GFN1-xTB (tight binding) gives GaN (space group P63/mmc) (started as P63/mmc) a relative energy vs. the wurtzite polymorph of 201.6 meV per atom.